According to RPBE ΔSCF on r2SCAN+rVV10 geometries, a C atom (in C5H5Co; bonded to H, 2 C and Co; one of 5 alike) of the adsorbed product of the step CoCp2 → Co(C5H5)* + C5H5* on clean Al(111) surface (coverage 0.91 per nm²) (remark: not checked against measurements; the product may have lower forms) has a XPS chemical shift of C 1s vs. C bonded to 4 H in CH4(g) (adsorbate-free surface work function added) of -2.19 eV. At the r2SCAN ΔSCF on r2SCAN+rVV10 geometries level, a C atom (bonded to H and 2 C; one of 5 alike) of intact adsorbed aniline on amorphous HfO2 surface at a coverage of 6.7 F atoms per nm² (coverage 0.84 per nm²) (remark: not checked against measurements; one small patch, and a learned potential made the glass; the surface is metastable, as it has a lower form) shows a C 1s XPS binding-energy shift w.r.t. C bonded to H and 2 C in gas-phase benzenamine, averaged over 5 such atoms of 0.82 eV, an initial-state part of the C 1s shift (relative to C bonded to H and 2 C in gaseous aniline, a mean over 5 such atoms) of 1.82 eV and a final-state (screening) part of the C 1s shift (relative to C bonded to H and 2 C in gaseous aniline, a mean over 5 such atoms) of -1.00 eV. At the HSE06 ΔSCF on r2SCAN+rVV10 geometries level, a C atom (in a molecule with no bond to the surface; bonded to 3 H and C; one of 4 alike) of intact adsorbed SiH3(NiPr2) on amorphous SiO2 surface with OH at an areal density of 4.1 nm⁻² (coverage 0.69 per nm²) (remark: not checked against measurements; one small patch, and a learned potential made the glass; the surface is metastable, as it has a lower form; at best metastable, as a reacted form is lower) shows a chemical shift ΔE_b of the carbon 1s binding energy relative to carbon bonded to 3 hydrogen atoms and to carbon in SiH3(NiPr2) vapour of 0.09 eV. At the HSE06 ΔSCF on r2SCAN+rVV10 geometries level, a C atom (in C6H16N2Ti; bonded to 3 H and N; 2.3 Å above the adsorbate-free surface's top heavy atom) of the adsorbed product of the step O-H* + O-Ti(NEtMe)3* → (O)2Ti(NEtMe)2* + HNEtMe (earlier: Ti(NEtMe)4 binds at O-H and loses NEtMe as HNEtMe) on hydroxylated anatase TiO2(001), with 4.7 terminal OH per nm² (coverage 0.78 per nm²) (remark: not checked against measurements; the real surface's full reconstruction is left out; the product may have lower forms) shows a core-level C 1s binding-energy shift (relative to C bonded to 3 H and N in gaseous Ti(NEtMe)4, a mean over 4 such atoms) of 0.33 eV. At the HSE06 ΔSCF on r2SCAN+rVV10 geometries level, a C atom (bonded to 3 H and N, and to Zr of the surface) of intact adsorbed HfCp(NMe2)3 on bare (-111) surface of monoclinic ZrO2 (coverage 0.75 per nm²) (remark: not checked against measurements) shows a shift in C 1s core-electron binding energy (CEBE) from C coordinated to 3 H and one N in an isolated HfCp(NMe2)3 molecule of 0.02 eV. At the PBEsol ΔSCF on r2SCAN+rVV10 geometries level, a C atom (in C4F5; bonded to 2 F and 2 C) of reacted octafluorocyclobutane (split into C4F5 (on N and Si) and 3 × F (on Si)) on clean β-Si3N4(0001) slab (coverage 0.67 per nm²) (remark: not checked against measurements; the surface is metastable, as it has a lower form; other products may be lower; less sure, as electrons probably drifted into a level that the hole pulls down) shows a core-level C 1s binding-energy shift (relative to C bonded to 2 F and 2 C in gaseous C4F8) of -1.81 eV. According to PBEsol ΔSCF on r2SCAN+rVV10 geometries, a C atom (bonded to H and 2 C, and to Ru of the surface; one of 4 alike) of intact adsorbed (benzene)(1,3-cyclohexadiene)ruthenium on clean Ru(0001) surface (coverage 0.99 per nm²) (remark: not checked against measurements; partly dissociated, with a bond stretched by over 18%) has a core-level C 1s binding-energy shift (relative to C bonded to H, 2 C and Ru in gaseous Ru(C6H6)(chd), a mean over 6 such atoms, after adding the adsorbate-free surface's work function) of -1.18 eV. According to RPBE ΔSCF on r2SCAN+rVV10 geometries, a C atom (bonded to 3 F and C; one of 2 alike) of intact adsorbed hexafluoroacetylacetone (enol) on clean Cu(100) surface (coverage 0.99 per nm²) (remark: not checked against measurements) has a core-level C 1s binding-energy shift (relative to C bonded to 3 F and C in gaseous Hhfac, a mean over 2 such atoms, after adding the adsorbate-free surface's work function) of -2.96 eV.